First-principles data

| crystal | symmetry | case | theory | remark | result |
|---|---|---|---|---|---|
| rutile GeO<sub>2</sub> | P4<sub>2</sub>/mnm | Cr-for-Ge substitution (CrGe), in its lowest form at each charge | DD-r2SCAN | not checked against measurements | relaxation volume (charge 0) 0.4 Å³ |
| amorphous InGaZnO4 (cooled at 3 K/ps) | - | Zn atom (neighbours O at 1.90, 1.94, 1.98 and 2.06 Å; nearest metal Ga at 2.74 Å; 2.34 Å from the defect) at interstitial H (charge +1; as a hydroxyl; nearest metals Zn at 2.3 Å, Zn at 2.4 Å, Zn at 2.5 Å, Ga at 2.6 Å and In at 2.9 Å) | r2SCAN ΔSCF | not checked against measurements; a learned potential made the glass; includes a lasting rearrangement of the glass; without the cell's charged background, about 0.2 eV higher per unit of positive charge | core-level Zn 2p binding-energy shift (relative to its element's mean in the defect-free film) 0.39 eV |